DFT results

Within harmonic transition-state theory on optB88-vdW//rev-vdW-DF2, the reaction Rh(hfac)(CO)2* + O* → Rh(hfac)(CO)* + CO2* on Rh(211) precovered with 5.6 O per nm² (1.78 nm² cell, hfac: hexafluoroacetylacetonate) (remark: the same calculation in rev-vdW-DF2 missed its lab check on clean surfaces' barriers; the layer rearranges into a higher form than its reference, and a lower one may exist; the barrier may be too high, as the path starts above the reactants' lowest state; the barrier may be too low, as DFT didn't follow the whole path; may be too fast, as any rise to the separated fragments isn't counted) is found to have a log10 of the forward rate constant in s⁻¹ (200 °C, per site at unit coverages) of -4.0, a log10 of the forward rate constant in s⁻¹ (300 °C, per site at unit coverages) of -1.0 and a log10 of the forward rate constant in s⁻¹ (400 °C, per site at unit coverages) of 1.0. O_i in a-In-Ga-O (In:Ga = 1:1) (at a site where it rests at charge 0 as a peroxide ion, with O bonded to Ga at 1.89 Å, In at 2.21 Å, and O bonded to In at 2.15 Å, Ga at 2.27 Å, In at 2.37 Å) was studied in HISS (remark: a learned potential made the glass; not checked against measurements, and a related check on crystals missed; a single hole may be bound too weakly; one site in one model), where its transition level below conduction band (0/-1) equals 1.53 eV, its transition level below conduction band (-1/-2) equals 1.71 eV, its transition level above valence band (0/-1) equals 2.02 eV and its transition level above valence band (-1/-2) equals 1.83 eV. The reaction OH* + tBuOH → OtBu* + H2O (surface group's replacement) on hydroxylated anatase TiO2(001) (4.7 terminal OH nm⁻²) (1.28 nm² cell) was studied in ωB97M-V//r²SCAN+rVV10 (remark: not checked against measurements), where its adsorption energy before reaction (negative if bound) equals -0.83 eV, its reaction energy (from the separated reactants to the separated products) equals -0.38 eV, its reaction energy (from the separated reactants to the adsorbed products, before desorption) equals -0.75 eV and its desorption energy of the gaseous product equals 0.36 eV. An O atom (neighbours Ga at 1.84 Å (which has 4 O), Ga at 1.90 Å (5 O), Ga at 2.01 Å (5 O)) in Ga2O3 in the amorphous state (defect-free, quenched sample 7, 1 eV broadening, energy scale calibrated to ZnO's measured peak) was studied in r²SCAN with half a core hole (remark: such values missed their lab check; a learned potential made the glass), where its onset of the O K-edge absorption (where the cross-section reaches 0.25 Mb) equals 532.30 eV, its centroid of the O K-edge absorption (over 528 to 548 eV) equals 539.58 eV, its peak energy of the O K-edge absorption (1st of 4 peaks) equals 533.8 eV, its peak energy of the O K-edge absorption (2nd of 4 peaks) equals 536.8 eV, its peak energy of the O K-edge absorption (3rd of 4 peaks) equals 540.1 eV and its peak energy of the O K-edge absorption (4th of 4 peaks) equals 544.6 eV. Within r²SCAN on HSE06 geometries, the F_O–V_Zr pair in zirconium silicate [I41/amd] (charge 0, spin 1/2, about C1 symmetry, nucleus: Zr with 8 O at 1.98 to 2.41 Å, 2.41 Å from the atom with the most spin) (remark: this charge is never the stable one; the isotropic part lacks core polarization; in a test radical the isotropic part was over 25% off the all-electron value) is found to have an axial ⁹¹Zr hyperfine coupling b (A∥ = a + 2b) of 0.38 MHz. a Si vacancy–H complex near the Si3N4/Si(001) interface (1.2 Å into the Si from interface 1) was studied in HISS (remark: one site in one model; one charge is only metastable; the same calculation in HSE06 missed its lab check), where its transition level above valence band of Si (-2/-3) equals 2.89 eV. Within PBEsol, Ag_6/RuO2(110) (clean surface) (unreacted with the surface) (remark: the same calculation in r2SCAN+rVV10 missed its lab check; the slab's magnetism may be an artefact) is found to have an energy of the heaped or upright form less the flat-lying form of 0.07 eV. Within LAK on r²SCAN geometries, an O atom (bonded to 3 Ga; 3.19 Å from the defect) at an O vacancy (charge 0; the missing O was bonded to 3 Ga; nearest metals Ga at 1.5 Å, Ga at 1.7 Å, Ga at 1.9 Å, Ga at 3.6 Å and Ga at 3.6 Å) in amorphous oxide of In and Ga in the atomic ratio 1:5 (remark: such values missed their lab check; a learned potential made the glass) is found to have a quadrupole coupling C_Q of ¹⁷O of 5.70 MHz. Within r2SCAN, the Ga_Zn–N_O pair in zinc oxide (charge 0, Cs symmetry) is found to have a bond length N-Ga (at the defect) of 1.848 Å and a net spin moment of 0 μB. Within ωB97X-D3(BJ), the encounter complex in the gas-phase protolytic reaction of Mo(NH2)2Cl3 with NH3 yielding Mo(NH2)3Cl2 and HCl (doublet) is found to have a H-Cl distance (bond that the reaction forms) of 2.73 Å and a H-Cl Mayer bond order (bond that the reaction forms) of 0.00. Co on Ga's site in wurtzite GaN [P63mc] (charge +1, spin 5/2, about C3v symmetry, nucleus: N with 1 Co at 1.90 Å and 3 Ga at 1.99 Å, 1.9 Å from the atom with the most spin) was studied in PBEsol on HSE06 geometries, where its isotropic ¹⁴N hyperfine coupling a equals 6.33 MHz, its axial ¹⁴N hyperfine coupling b (A∥ = a + 2b) equals 1.13 MHz, its quadrupole coupling eQVzz/h of ¹⁴N equals -0.38 MHz and its net spin on the atom (in its Voronoi cell) equals 0.356 electrons. Within PBE0-D3(BJ) on r²SCAN+rVV10 geometries, the reaction Ta-N + NH3 → Ta-NH2 + H-N of one molecule with one Ta-N bond in Ta3N5 in the amorphous state (at the bond with the lowest transition state found) (remark: barely checked against measurements; a learned potential made the glass; probably about 0.2 eV too low, to judge by coupled cluster on molecules; the search is unsure in glasses with a metal; the molecule may have easier ways to react; the attacked bond doesn't fully break; includes the molecule's move from another atom, where it may react more easily) is found to have an activation barrier (from the molecule's lowest state beside the bond) of 0.57 eV.